First-principles data

We ran GGA-PBEsol on a neutral O interstitial in TaNb5As2P4 in Cm (36-atom cell, from the pure elements) and found that its defect formation enthalpy ΔH_f is -1.58 eV. We ran r2SCAN meta-GGA on a V_Ti^{0} center in Zn2Pd3Ti in P4/mmm (relative to the pure elements, supercell of 24 atoms) and found that its defect formation enthalpy ΔH_f is 2.25 eV. We ran r2SCAN meta-GGA on a V_Zr^{0} center in CuPd9Zr2 in P4/mmm (relative to the pure elements, supercell of 24 atoms) and found that its defect formation enthalpy ΔH_f is 5.11 eV. When a V_Mo^{0} center in Mo2TaZrS8 in P-6m2 (relative to the pure elements, supercell of 36 atoms) is calculated with HSE06 hybrid DFT (remark: doubtful: it includes the strain energy of another functional's geometry), the defect formation enthalpy ΔH_f is 6.21 eV. When a V_Sn^{0} center (site 2 of 3) in Sn3Ge7Si2 in Cm (relative to the pure elements, supercell of 36 atoms) is calculated with GGA-PBEsol, the defect formation enthalpy ΔH_f is 2.13 eV. We ran r2SCAN meta-GGA on a V_Pt^{0} center in Pt2BaAs2 in I4/mmm (relative to the pure elements, supercell of 25 atoms) and found that its defect formation enthalpy ΔH_f is 1.15 eV. We ran r2SCAN meta-GGA on a V_Ir^{0} center (site 3 of 4) in PtIr9W2 in P4/mmm (relative to the pure elements, supercell of 48 atoms) and found that its defect formation enthalpy ΔH_f is 2.80 eV. When a V_Nb^{0} center in ordered HfTa0.5Nb0.5C2 in R-3m (relative to the pure elements, supercell of 32 atoms) is calculated with HSE06 hybrid DFT (remark: doubtful: it includes the strain energy of another functional's geometry), the defect formation enthalpy ΔH_f is 7.39 eV. We ran HSE06 hybrid DFT on a neutral Zn vacancy (next to 1 S and 3 Se) in Zn5SSe2Te2 in Cm (30-atom cell, from the pure elements) (remark: doubtful: it includes the strain energy of another functional's geometry) and found that its defect formation enthalpy ΔH_f is 3.92 eV. We ran GGA-PBEsol on a neutral S vacancy (site 4 of 6) in Zn7S6Se in R3m (42-atom cell, from the pure elements) and found that its defect formation enthalpy ΔH_f is 3.74 eV. When a S_Ag^{0} center in CuAgPS4 in I-4 (relative to the pure elements, supercell of 35 atoms) is calculated with r2SCAN meta-GGA, the defect formation enthalpy ΔH_f is 1.56 eV. When a N_i^{0} center in Ti2HfMg3N6 in C2/m (relative to the pure elements, supercell of 48 atoms) is calculated with GGA-PBEsol, the defect formation enthalpy ΔH_f is 3.47 eV. We ran HSE06 hybrid DFT on a V_Co^{0} center (site 2 of 5) in Co5RuWNb in Pmm2 (relative to the pure elements, supercell of 32 atoms) (remark: doubtful: it includes the strain energy of another functional's geometry) and found that its defect formation enthalpy ΔH_f is 1.81 eV. When a H_i^{0} center in TaTi4C4 in I4/m (relative to the pure elements, supercell of 36 atoms) is calculated with r2SCAN meta-GGA, the defect formation enthalpy ΔH_f is -0.61 eV. When a V_Ag^{0} center in AgPtSc in P4/nmm (relative to the pure elements, supercell of 24 atoms) is calculated with GGA-PBEsol, the defect formation enthalpy ΔH_f is 1.31 eV. When a Vac_Ir^{0} center in RhIrFeV in I-4m2 (relative to the pure elements, supercell of 32 atoms) is calculated with r2SCAN meta-GGA (remark: doubtful), the defect formation enthalpy ΔH_f is 2.88 eV. When a Se_Br^{0} center in AuSe6Br2 in P-1 (relative to the pure elements, supercell of 27 atoms) is calculated with SevenNet-0 (machine-learned potential) (remark: doubtful: it includes the strain energy of another functional's geometry), the defect formation enthalpy ΔH_f is 0.59 eV. We ran r2SCAN meta-GGA on a V_Mn^{0} center in Co2MnSi in P4/mmm (relative to the pure elements, supercell of 32 atoms) and found that its defect formation enthalpy ΔH_f is 3.07 eV. We ran HSE06 hybrid DFT on a V_Cu^{0} center (site 2 of 3) in ordered SrCu2Sn0.5Ge1.5 in P-4m2 (relative to the pure elements, supercell of 30 atoms) (remark: doubtful: it includes the strain energy of another functional's geometry) and found that its defect formation enthalpy ΔH_f is 1.22 eV. We ran HSE06 hybrid DFT on a V_Cl^{0} center (2-fold site) in AgCs2Cl7 in C2/m (relative to the pure elements, supercell of 30 atoms) (remark: doubtful: it includes the strain energy of another functional's geometry) and found that its defect formation enthalpy ΔH_f is 0.74 eV. When a V_Ag^{0} center in Cu2Ag in I4/mmm (27-atom simulation cell, Cu-rich chemical potentials) is calculated with BEEF-vdW (remark: doubtful: it includes the strain energy of another functional's geometry), the defect formation enthalpy ΔH_f is 0.75 eV. We ran r²SCAN+D3(BJ) on a Te_Se^{0} center (site 1 of 4) in ordered Ga0.5Al0.5Te0.5Se0.5 in P3m1 (relative to the pure elements, supercell of 48 atoms) and found that its defect formation enthalpy ΔH_f is 0.40 eV. We ran DFT-LDA on a Zn_i^{0} center in ordered Cd0.75Zn0.25Se in P-43m (relative to the pure elements, supercell of 32 atoms) and found that its defect formation enthalpy ΔH_f is 2.00 eV. When a V_La^{0} center (14-fold site) in La3GeN in C2/m (relative to the pure elements, supercell of 30 atoms) is calculated with PET-MAD-S 1.6 (machine-learned potential), the defect formation enthalpy ΔH_f is 1.18 eV.